Computed values

Within MACE-MPA-0 (machine-learned potential), TaMoSi2C4 (P3m1, No. 156) is found to have a K0 of 169 GPa.
Sc4TaTiCo6 (I4/mmm) was studied in SevenNet-0 (machine-learned potential), where its K0 equals 138 GPa.